{"formula": "chlorine substituting for oxygen in amorphous InGaZnO4 generated with a cooling rate of 270 K/ps", "case": "O site coordinated by one Ga (1.87 Å), two Zn (2.03, 2.05 Å) and one In (2.26 Å) in the pristine host", "xc": "HSE", "remark": "a learned potential made the glass; not checked against measurements; one site in one model; includes a lasting rearrangement of the glass; in a larger cell the conduction band may take its electrons", "E_c − ε(1+/1-) [eV]": -0.28}